Crystal	Symmetry	Functional	Remark	Lowest optical phonon frequency at Γ (imaginary shown as negative) [cm⁻¹]
Sc5Y2N7	C2/m	GGA-PBEsol	-	158.2
NbPo2H	R3m	rev-vdW-DF2	-	76.51
CaOBr	C2/m	rVV10	-	60.59
MoWSi2C4	P3m1	MACE-MPA-0 (machine-learned potential)	-	-64.94
Al4RhIr2Ca	R-3m	PET-OMat-S (machine-learned potential)	-	83.22
Zn5Sc6Si	Cmmm	PET-OMAD-S (machine-learned potential)	-	59.87
LuCsTe2	R-3m	PET-OMAD-S (machine-learned potential)	-	50.95
Ga2BAs2Sb	Imm2	GGA-PBEsol	-	75.82
Cu7Pd3	C2/m	MEAM (force field)	-	82.81
Hg4ZnS5	I-4m2	SevenNet-0+D3(BJ) (machine-learned potential)	-	16.82
Cu2YLa	Fm-3m	PET-OMat-S (machine-learned potential)	-	67.83
AlFe2	I4_1/amd	r²SCAN	-	113.1
Co2Mo	Cmcm	GGA-PBEsol	-	127.1
TiHfGe4	C2/m	PET-OMat-S (machine-learned potential)	-	85.27
VCo2NiSi5	Imm2	SevenNet-0 (machine-learned potential)	-	76.00
Zn2CdSe2Te	P3m1	GGA-PBEsol	-	33.55
Ni2CoTiSi2	P2_1/m	GGA-PBEsol	-	127.3
Ru3Ta2La	P4/mmm	GGA-PBEsol	-	59.72
AuMg2Ba	Cmcm	PET-OMAD-S (machine-learned potential)	-	48.22
Ti2Se3	R-3c	MACE-MPA-0 (machine-learned potential)	-	60.54
CdPbSTe	R3m	PET-OMat-S (machine-learned potential)	-	54.23
AlGa2La4	R-3m	SevenNet-l3i5 (machine-learned potential)	-	44.83
FeCuCa2O3Se	P4/nmm	MACE-MPA-0 (machine-learned potential)	-	-79.68
lead ferrotantalate	I4/m	GGA-PBEsol	not the ground state	-69.81
Ti4Ni2P3	Amm2	MACE-MPA-0 (machine-learned potential)	-	137.7
Cd2Zn3SSe4	C2	GGA-PBEsol	-	57.29
W2NbZrN4	P-6m2	GGA-PBEsol	-	80.70
Bi4Pt2Rh	C2/m	PET-MAD-S 1.6 (machine-learned potential)	-	34.22
Cd3Mg2Se2Te3	Imm2	GGA-PBEsol	-	29.31
Pd2PtHf	I4/mmm	PET-OMat-S (machine-learned potential)	-	103.4
TaHf5C6	C2/m	PET-OMAD-S (machine-learned potential)	-	128.0
Sn3Pt7	C2/m	PET-OMat-S (machine-learned potential)	-	37.89